## theta-aluminium oxide, defect pair of a substitutional Si impurity at the Al site and a substitutional Si impurity at the Al site, charge -1, spin 1/2, on the Al site with 4 O at a mean 1.77 Å and the Al site with 6 O at a mean 1.93 Å, about Cs symmetry, nucleus: O with 1 Si at 1.70 Å and 2 Al at 1.82 to 1.88 Å, 1.7 Å from the atom with the most spin, mean of 2 alike
DD-PBE0 on HSE06 geometries results
remark: this charge is never the stable one
¹⁷O Fermi contact term: -98.3 MHz
axial component of the ¹⁷O hyperfine tensor, (A∥ − A_iso)/2: -11.9 MHz
¹⁷O quadrupole coupling constant: 3.53 MHz
Voronoi atomic spin population ρ: 0.083 electrons

## o-hafnium dioxide [No. 29], substitutional Lu impurity at the Hf site, charge +1, spin 1, about C1 symmetry, nucleus: O with 3 Hf at 2.07 to 2.17 Å, 2.73 Å from the atom with the most spin
PBEsol on HSE06 geometries results
remark: a lower, rearranged state exists; the electron may be partly the host's own
¹⁷O Fermi contact term: -2.36 MHz
axial component of the ¹⁷O hyperfine tensor, (A∥ − A_iso)/2: -5.67 MHz
¹⁷O quadrupole coupling constant: 0.77 MHz
Voronoi atomic spin population ρ: 0.072 electrons